{"formula": "BaSrTi2O6", "sg": "R3m", "xc": "GGA-PBE", "remark": "doubtful: the cell and its end members may not have kept one structure", "excess enthalpy over a mechanical mixture of R3m BaTiO3 and R3m SrTiO3 [meV per atom]": 9.360}
{"formula": "Ti3SrBa2O9", "sg": "P3m1", "xc": "TPSS", "remark": "doubtful: it includes the strain energy of another functional's geometry", "excess enthalpy over a mechanical mixture of R3m BaTiO3 and R3m SrTiO3 [meV per atom]": 4.753}